{"formula": "VCu2AuSe4", "sg": "P-42m, tetragonal", "xc": "HSE06 hybrid DFT", "calculated energy gap [eV]": 1.42}
{"formula": "NiFeSe2", "sg": "P-4m2", "xc": "PBEsol+DMFT", "remark": "not the ground state", "largest persistent d-electron local moment in the paramagnet [μB]": 1.874, "largest instantaneous d-shell moment m_inst [μB]": 2.461, "quasiparticle mass enhancement": 2.900}
{"formula": "InGa2AlN2As2", "sg": "Pm", "case": "at 4 GPa", "xc": "GGA-PBEsol", "lowest ω_opt(Γ) (< 0 if imaginary) [cm^-1]": 42.98}
{"formula": "Ag4NaBr5", "sg": "I4/mmm, tetragonal", "case": "on the lattice of NaAg4Cl5", "xc": "r2SCAN+D3(BJ)-ATM", "calculated minimum direct energy gap [eV]": 3.123}
{"formula": "HgCN2", "sg": "P21/c, monoclinic", "case": "+2.4% uniaxial strain along [001], other dimensions held", "xc": "DD-RSH-CAM", "calculated energy gap [eV]": 4.09}
{"formula": "ordered Hf0.5Ti0.5Te3", "sg": "Pm, monoclinic", "xc": "rVV10", "remark": "without LO-TO splitting", "highest-frequency Γ mode without LO–TO splitting [cm^-1]": 236}
{"formula": "Ca6PdSb2Au3", "sg": "Immm, orthorhombic", "xc": "MACE-MPA-0 (machine-learned potential)", "volume [Å3/atom]": 25.7}
{"formula": "RuMoW2", "sg": "Fm-3m, cubic", "xc": "r2SCAN meta-GGA", "E_f [eV atom⁻¹]": 0.18}
{"formula": "BAl3PSb3", "sg": "R3m, rhombohedral", "xc": "HSE06 hybrid DFT", "E_f [eV atom⁻¹]": 0.13}
{"formula": "Li2PtCa", "sg": "P4/mmm, tetragonal", "xc": "BLYP", "remark": "without LO-TO splitting", "highest-frequency Γ mode without LO–TO splitting [cm^-1]": 382}
{"formula": "Al2RuW", "sg": "P4/mmm, tetragonal", "xc": "MS-B86bl", "volume [Å3/atom]": 14.5}
{"formula": "AgLiBeGeS4", "sg": "I-4, tetragonal", "xc": "DFT-LDA", "average electron effective mass [m₀]": 0.43}
{"formula": "TlKTeSe4", "sg": "Cm, monoclinic", "xc": "r2SCAN meta-GGA", "distance from thallium to the closest atom in its first coordination shell [Å]": 3.300, "d_max from Tl to its first coordination shell [Å]": 3.905}
{"formula": "In3P2As", "sg": "I-4m2, tetragonal", "xc": "r2SCAN meta-GGA", "average electron effective mass [m₀]": 0.05}
{"formula": "RbCsZn2P2", "sg": "P-3m1", "xc": "GGA-PBEsol", "hole effective mass (harmonic mean over directions) [m₀]": 0.185, "G_VRH [GPa]": 26.82, "VRH Young's modulus [GPa]": 65.49, "elastic stiffness c11 [GPa]": 105.3, "elastic stiffness c12 [GPa]": 29.95}
{"formula": "AlZn2MgCa", "sg": "I-4m2, tetragonal", "xc": "PET-MAD-S 1.6 (machine-learned potential)", "remark": "without LO-TO splitting", "highest-frequency Γ mode without LO–TO splitting [cm^-1]": 279}